Calculated properties

rev-vdW-DF2 on r2SCAN+rVV10 geometries predicts that W/1T-TiS2 monolayer with one upper-face S monovacancy (one W atom, no substrate) (remark: not checked against measurements; a lower path may be missing; a trap on the path costs more to leave; assumes that the spin changes freely) has a penetration barrier from above, relative to the landing site of 0.64 eV and an energy barrier for penetration through the sheet from below, measured from the landing site of 1.13 eV.

RPBE//rev-vdW-DF2 gives Cu(hfac)(vtms) adsorbed on Al/Cu-terminated θ-CuAl2(101) (hfac: hexafluoroacetylacetonate, vtms: vinyltrimethylsilane, SiC5H12) (remark: the same calculation in rev-vdW-DF2 missed its lab check; some starts fell apart, so it may be short-lived) an adsorbate binding energy (negative = attractive) of -0.21 eV and a formation energy with respect to solid Cu and gas-phase CH4, SiH4, H2O, HF and H2 of 14.92 eV.

RPBE on r2SCAN geometries gives an In atom dissolved interstitially in amorphous NbN (seeded in the largest open-volume sites and relaxed, site-averaged) (remark: the same calculation in r2SCAN missed its lab check; a learned potential made the glass; other atoms move most in some hops; an estimate, as the glass settled further at some sites; the glass settled further at some sites; single hops understate the barrier to diffusion) a transition-state solution energy for the easiest hop, relative to bulk indium of 3.82 eV.

rev-vdW-DF2//r2SCAN+rVV10 gives a neutral Te atom on As's site in clean AlAs(110) (1.36 nm² cell) (remark: r2SCAN+rVV10 missed its lab check) an E_seg (layer 6 → top layer), negative if favorable of -0.92 eV, an energy change on moving the atom from the sixth layer to the second layer of -0.34 eV, a ΔE_seg(L6→L3), negative for favourable segregation of -0.38 eV and a ΔE_seg (L6 → L4), <0 favourable of -0.21 eV.

DFT (PBEsol) gives Re_2/ML-MoTe2 (ML = monolayer) (most favorable adsorption geometry found, cluster unreacted with the surface) (remark: the same calculation in r2SCAN+rVV10 missed its lab check; rests on an intact structure that is metastable against reacting with the surface) a ΔE per atom relative to bulk metal of 5.16 eV and a binding energy per atom relative to free atoms (positive = bound) of 3.63 eV.

r2SCAN+rVV10 on r2SCAN geometries gives one impact of a neutral 50 eV Ar atom on (0001) face of β-Si3N4 with 6.0 × 10¹⁴ OH/cm² and 6.0 × 10¹⁴ NH/cm² (incident along the normal, aimed at a point 0.1 Å from the highest Si atom, on a line that passes 0.96 Å from O 1.2 Å above the top and 1.84 Å from H 1.1 Å above the top, slab at 0 K, at the moment of the greatest force on the projectile) (remark: not checked against measurements; one trajectory, not a mean) a relative potential energy (reference: substrate at rest, projectile far from the surface) of 21.47 eV.

r2SCAN ΔSCF gives an O atom (of a hydroxyl; neighbours In at 2.10 Å (which has 6 O), In at 2.27 Å (6 O), In at 2.48 Å (7 O); H at 0.973 Å; 0.97 Å from the defect) at interstitial H (charge +1; as a hydroxyl; nearest metals In at 2.4 Å, In at 2.4 Å, In at 2.5 Å, In at 2.7 Å and In at 3.5 Å) in non-crystalline In2O3 (remark: a learned potential made the glass; the structure isn't a minimum in HSE06; without the cell's charged background, about 0.2 eV higher per unit of positive charge) an O 1s BE shift vs. mean O BE of the defect-free film of 1.90 eV.

ωB97X-D3(BJ) predicts that the gas-phase conversion of WH3Cl2 to WH4Cl via protonolysis by H2 with release of HCl has a d(W-Cl) for the reacting bond of reactant 1 of 2.24 Å, a W–Cl Mayer bond order in the first reactant (reacting bond) of 1.19, a Hirshfeld stockholder charge of the first reactant's tungsten atom of 0.41 e, a length of the H-H bond of the second reactant that undergoes reaction of 0.76 Å and a Mayer bond order (MBO) of the second reactant's reacting H–H bond of 1.00.

LAK on r2SCAN geometries predicts that an O atom (bonded to 1 In and 2 Ga; 2.69 Å from the defect) at an O vacancy (charge 0; the missing O was bonded to 3 In and 1 Ga; nearest metals In at 1.8 Å, In at 2.0 Å, Ga at 2.1 Å, In at 2.7 Å and Ga at 3.7 Å) in amorphous ternary oxide containing indium and gallium in a mole ratio of 3 to 1 (remark: such values missed their lab check; a learned potential made the glass; it may ionize in a larger cell) has a C_Q (e²qQ/h) of ¹⁷O of 5.04 MHz.

r2SCAN+rVV10//rev-vdW-DF2 predicts that the reaction CoCp(CO)2* → Co(cyclo[CCHCHCHCH])(CO)2* + H* on Si-terminated CoSi2(111) precovered with 8.1 Cl per nm² (1.49 nm² of surface per periodic cell) (remark: the same calculation in rev-vdW-DF2 missed its lab check on clean surfaces' barriers; the surface itself rearranges; the layer rearranges into a higher form than its reference, and a lower one may exist; it binds differently on the clean surface) has a transition-state destabilization relative to the clean surface, both energies referenced to the gas (positive = less stable) of 2.92 eV.

PBEsol on rescaled r2SCAN geometries predicts that interstitial N in NiSi2 (Fm-3m) (under 1 bar of N2, if no compound forms) (remark: not checked against measurements) has a log10 of the equilibrium concentration of dissolved N in atoms per host atom at 100 °C of -22.8, a log10 of the equilibrium concentration of dissolved N in atoms per host atom at 400 °C of -14.3 and a log10 of the equilibrium concentration of dissolved N in atoms per host atom at 800 °C of -10.2.

G0W0@ωB97X-D3(BJ)//ωB97X-D3(BJ) predicts that gaseous C4F10 (name: decafluorobutane) has a binding energy of occupied level 1 counted down from the HOMO, degenerate levels counted once of 13.5 eV, a binding energy of occupied level 2 counted down from the HOMO, degenerate levels counted once of 15.1 eV, a binding energy of occupied level 3 counted down from the HOMO, degenerate levels counted once of 16.0 eV, a binding energy of occupied level 4 counted down from the HOMO, degenerate levels counted once of 16.2 eV, a binding energy of occupied level 5 counted down from the HOMO, degenerate levels counted once of 16.5 eV and a binding energy of occupied level 6 counted down from the HOMO, degenerate levels counted once of 17.0 eV.

HSE06 on r2SCAN geometries gives Ge-doped GaP (F-43m, 6.25% of P sites substituted, 1.5×10²¹ cm⁻³) (periodically doped with neutral impurities, r2SCAN cell parameters from before doping, excluding SOC) (remark: not checked against measurements) a spectral weight of the band crossing EF after unfolding of 64 %, a Ge band character at EF of 15 % and a projection of the pristine host band onto the atom the dopant replaces, at the Fermi surface of 4.5 %.

PBEsol ΔSCF on r2SCAN+rVV10 geometries gives an N atom (bonded to C and W, and to Mg of the surface) of intact adsorbed W(NtBu)2(NMe2)2 on bare MgO(100) (coverage 0.57 per nm²) (remark: not checked against measurements) a core-level N 1s binding-energy shift (relative to N bonded to C and W in gaseous W(NtBu)2(NMe2)2) of -0.12 eV.

r2SCAN+rVV10 predicts that a neutral In atom on Ge's site in H-covered Ge(111) (1.25 nm² cell) has an average In–host bond length in the topmost atomic layer of 2.61 Å, an average bond length between In in the second atomic layer and its host neighbors of 2.59 Å, an average bond distance ⟨r⟩ to the surrounding host atoms for In in the third atomic plane of 2.58 Å, a mean In–host nearest-neighbor distance in the fourth atomic layer of 2.56 Å, a mean length of the In atom's bonds to the host (in the eighth atomic layer) of 2.55 Å and a mean indium–host bond length in the top atomic layer without the H on that site of 2.52 Å.

DFT (r2SCAN) predicts that an O atom (bonded to 4 Zn; 2.85 Å from the defect) at an O vacancy holding one H (charge -1; as H on metal; the missing O was bonded to 1 Ga and 2 Zn; nearest metals Ga at 1.5 Å, Zn at 1.5 Å, Zn at 1.9 Å, Zn at 3.1 Å and Zn at 3.2 Å) in amorphous ternary oxide containing gallium and zinc in a mole ratio of 1 to 5 (remark: such values missed their lab check; a learned potential made the glass; it may ionize in a larger cell; metals trap two of the electrons, and in HSE06 such forms are almost never as stable as charge +1) has a C_Q (e²qQ/h) of ¹⁷O of 4.80 MHz and an asymmetry parameter of the nuclear quadrupole interaction of 0.47.

optB88-vdW//rev-vdW-DF2 predicts that Mo(PhMe) adsorbed on Mo(110) precovered with 9.1 O per nm² (1.75 nm² of surface per periodic cell) (remark: the same calculation in rev-vdW-DF2 missed its lab check on clean surfaces; an adsorbate's ring lies on the surface, and has nearly left its metal; the clean surface was searched harder than the layer; the clean surface's cell may differ in width; it binds differently on the clean surface) has a coverage-induced change in adsorption energy from the clean surface (positive if weaker) of 0.41 eV.

RPBE predicts that off-center C on the Al site in Al3Ni (Pnma, No. 62) (the 8d Al site) (remark: not checked against measurements) has a formation energy above that of the most favorable C site, at the Al-rich extreme where the formation energy of a native defect falls to zero of 1.79 eV, a formation energy above that of the most favorable C site, at the Ni-rich extreme where the formation energy of a native defect falls to zero of 0.79 eV and a defect formation energy relative to the lowest-energy C site, with chemical potentials halfway between their extremes of 1.08 eV.

PBEsol ΔSCF on r2SCAN+rVV10 geometries gives a Cl atom (bonded to Si, and to Ga of the surface) of intact adsorbed SiMe3Cl on clean β-Ga2O3(010) slab (surface coverage 0.73 nm⁻²) (remark: its lab check passed, but had no case like this; the surface is metastable, as it has a lower form; at best metastable, as a reacted form is lower) a Cl 2p3/2 BE (vs. E_vac of the adsorbate-free surface, one-point calibration to experiment) of 206.23 eV.

r2SCAN+rVV10 gives the reaction O-H* + SiMe2(OMe)2 → O-SiMe2(OMe)* + MeOH (first ligand exchange) on hydroxylated α-Al2O3(0001), with 15.3 bridging OH per nm² (1.37 nm² cell) a calculated energy gap of the unreacted thin slab including surface states of 4.97 eV, a calculated thin-slab band gap with surface states for the activated complex of 5.01 eV and a calculated post-reaction bandgap of the thin slab with surface states included and any volatile product desorbed of 4.87 eV.

optB88-vdW//rev-vdW-DF2 gives NH3 adsorbed on Al/Ru-terminated RuAl(110) (1.01 nm² of surface per periodic cell) (remark: not checked against measurements) an adsorption energy per adsorbate averaged over the adlayer, 7.9 per square nanometre, negative if bound of -0.54 eV.

harmonic transition-state theory on optB88-vdW//rev-vdW-DF2 predicts that dissociation of adsorbed Si2Cl6 into 2 adsorbed SiCl3 on the Si-terminated NbSi2(10-12) surface precovered with 13.7 Si per nm² (1.53 nm² of surface per periodic cell) (remark: the same calculation in rev-vdW-DF2 missed its lab check on clean surfaces' barriers; the layer has a lower arrangement that the search missed; DFT didn't follow the whole path; may be too fast, as any rise to the separated fragments isn't counted) has a log10(kf/s⁻¹) at 200 °C of 6.5, a log10(kf/s⁻¹) at 300 °C of 7.5, a log10(kf/s⁻¹) at 400 °C of 8.3 and a log10 of the reactive uptake coefficient per gas-surface collision at T = 300 °C of -2.9.

DFT (r2SCAN) gives Ni(Ta) in ferroelectric LiTaO3 (R3c, No. 161) a dNN(Ni–O) at q = +3 of 1.77 Å, a Ni displacement from the ideal lattice site, charge state +3 of 0.52 Å, a dNN(Ni–O) at q = +2 of 1.78 Å, a Ni displacement from the ideal lattice site, charge state +2 of 0.45 Å, a dNN(Ni–O) at q = +1 of 1.84 Å and a Ni displacement from the ideal lattice site, charge state +1 of 0.32 Å.

DFT (r2SCAN) gives Si on Sb's site next to a vacancy of Sb in zinc-blende GaSb (F-43m) (charge +2, Cs symmetry, local vibrational mode: the 2nd highest of 3) a change in harmonic wavenumber when the defect's silicon-28 atom is replaced by silicon-30 of -9.9 cm-1.

B3LYP-D4/C-PCM with no outer waters gives aqueous [Ga(C10H13N2O8)(H2O)] (octahedral, singlet, ligand bound by 2 amine N and 3 carboxyl O, protonated at carboxyl O; ligand, in any protonation state: ethylenediaminetetraacetate) a bond distance from gallium to the nearest carboxyl oxygen of the ligand of 1.955 Å, a longest Ga–O coordination bond length to a carboxyl donor atom of 1.973 Å, a minimum Ga–N_amine distance of 2.105 Å, a longest Ga–amine N bond length of 2.216 Å and a distance between gallium and the coordinated water oxygen of 1.995 Å.

r2SCAN on HSE06 geometries predicts that C(Ge)-V(Ge) in Ge (at the measured lattice, charge -3, spin 1/2, about Cs symmetry, nucleus: Ge with 4 Ge at 2.45 to 2.46 Å, 5.81 Å from the atom with the most spin) (remark: the isotropic part lacks core polarization) has an isotropic component of the germanium-73 hyperfine tensor of -2.21 MHz and a uniaxial part (A∥ − A_iso)/2 of the Ge-73 hyperfine tensor of -0.76 MHz.

HSE06 on r2SCAN+rVV10 geometries gives α-PbO2-type TiO2 with 1 Y for Ti and 1 Cl for O in 16 formula units (lowest arrangement found, stress-free) (remark: the same calculation in r2SCAN+rVV10 missed its lab check; the rutile cell can't hold a distortion that may lower it; the α-PbO2-type cell is partly reconstructed; these methods wrongly put other TiO2 phases below rutile; the α-PbO2-type cell's phonons weren't tested) a total energy with respect to the rutile phase of 2.2 meV per formula unit.

HISS predicts that V(W) in tungstenite (WS2) (P63/mmc, No. 194) (net spin moment: 0 μB for charge 0, 1 μB for charge -1) has a mass-weighted atomic displacement between the relaxed 0 and -1 charge states of 1.52 amu^½ Å and a maximum ionic displacement between the 0 and -1 charge states of 0.06 Å.

r2SCAN+rVV10 gives the reconstructed C54 TiSi2(001) slab with 3.8 I per nm² adsorbed (simulation cell with a 1.57 nm² cross-section parallel to the surface) (remark: a rebuilt layer, which a real surface needn't reach; from a provisional projection; r2SCAN+rVV10's magnetism here may be an artefact) an average ICOHP of intact back bonds to Si and Ti before modification, for surface Ti that bonds to 1 added I of -1.92 eV and an average ICOHP of intact back bonds to Si and Ti after modification, for surface Ti bonded to 1 added I of -1.70 eV.

DD-RSH-CAM gives interstitial Ar in α-quartz GeO2 (P3121) (remark: the carriers may be the host's own; a lower state may be missing; this method missed its lab check) a lowest stable defect charge state of 0.00 e.

HSE06-D3(BJ)//r2SCAN+rVV10 predicts that the reaction O-Zr(NEtMe)(OH)2* + H2O → O-Zr(OH)3* + HNEtMe (co-reactant's ligand exchange; following O-H* + Zr(NEtMe)4 → O-Zr(NEtMe)3* + HNEtMe and then O-Zr(NEtMe)3* + H2O → O-Zr(NEtMe)2(OH)* + HNEtMe and then O-Zr(NEtMe)2(OH)* + H2O → O-Zr(NEtMe)(OH)2* + HNEtMe; the grafted Zr is bonded to one O and one OH of the surface) on α-cristobalite SiO2(101) at a hydroxyl coverage of 4.9 nm⁻² (one OH per silanol Si) (calculated in a cell of 1.63 square nanometers) has an energy of the slab's lowest unoccupied state relative to the vacuum level after reaction and removal of any gas-phase product of -1.14 eV.

DFT (r2SCAN) gives vacancy-assisted Ni migration in NbAl3 (I4/mmm, No. 139) (replacing aluminum, with an aluminum-site vacancy as its partner) (remark: this method missed its lab check) an extrinsic diffusion activation energy (fixed vacancy concentration) of 1.96 eV.